ScGa2Al (P4/mmm) was studied in r2SCAN meta-GGA, where its (ρλ)_max (worst transport axis) equals 11.8 ×10⁻¹⁶ Ω m².
V3SiN (Cmcm) was studied in r2SCAN meta-GGA, where its (ρλ)_max (worst transport axis) equals 18.4 ×10⁻¹⁶ Ω m².
Within r2SCAN meta-GGA, Ti4CN3 (P2/c) is found to have a (ρλ)_max (worst transport axis) of 23.5 ×10⁻¹⁶ Ω m².
Within r2SCAN meta-GGA, LaMg2Au2Sn2 (R-3m) is found to have a (ρλ)_max (worst transport axis) of 22.7 ×10⁻¹⁶ Ω m².
Mg4Ga2Al (P-1) was studied in r2SCAN meta-GGA, where its (ρλ)_max (worst transport axis) equals 19.5 ×10⁻¹⁶ Ω m².
Nb2RhSi2 (C2/m) was studied in r2SCAN meta-GGA, where its (ρλ)_max (worst transport axis) equals 31.9 ×10⁻¹⁶ Ω m².
Ca8As5Se (I-4) was studied in r2SCAN+rVV10, where its (ρλ)_max (worst transport axis) equals 47.7 ×10⁻¹⁶ Ω m².
Within r2SCAN meta-GGA, NiAs-type FeSb (P63/mmc) is found to have a (ρλ)_max (worst transport axis) of 30.6 ×10⁻¹⁶ Ω m².